Calculated properties

HSE06+BSE gives BaHfSb2O8 (space group C2/m, No. 12) (with the lattice vectors of BaHfAs2O8) a binding energy of the lowest direct exciton of 1.190 eV, an energy of the lowest bright exciton of 3.170 eV and a refractive index at 589 nm with excitons of 1.945.
HSE06+BSE predicts that TlInCl6 (space group C2, No. 5) ((001)-plane biaxial strain: -1.2%) has a binding energy of the lowest direct exciton of 1.350 eV and an energy of the lowest bright exciton of 2.756 eV.
HSE06+BSE gives potassium cyanide (space group R3m, No. 160) a binding energy of the lowest direct exciton of 2.693 eV, an energy of the lowest bright exciton of 4.604 eV and a refractive index at 589 nm with excitons of 1.633. Experimentally, KCN (Fm-3m) has a refractive index of 1.41 (single crystal, at 589 nm, 298 K).
HSE06+BSE gives BaCaV2O7 (space group C2, No. 5) a binding energy of the lowest direct exciton of 2.227 eV, an energy of the lowest bright exciton of 3.490 eV and a refractive index at 589 nm with excitons of 1.948.
G0W0+BSE predicts that Sn2HfF8 (space group C2/m) (+1.5% biaxial strain in the (001) plane) has a binding energy of the lowest direct exciton of 1.184 eV and a refractive index at 589 nm with excitons of 1.730.
HSE06+BSE predicts that Ca2ScBiO6 (space group R-3, No. 148) has a binding energy of the lowest direct exciton of 0.885 eV and a refractive index at 589 nm with excitons of 2.188.
HSE06+BSE predicts that tetragonal perovskite strontium hafnium oxide has a binding energy of the lowest direct exciton of 0.626 eV and a refractive index at 589 nm with excitons of 2.050.
HSE06+BSE predicts that magnesium metaphosphate (space group P-31m, No. 162) (with the lattice vectors of MgAs2O6) has a binding energy of the lowest direct exciton of 0.584 eV, an energy of the lowest bright exciton of 5.383 eV and a refractive index at 589 nm with excitons of 1.810. Measurements on unstrained MgP2O6 (amorphous) find a refractive index of 1.4974 (at 546.06 nm, melt-quenched glass).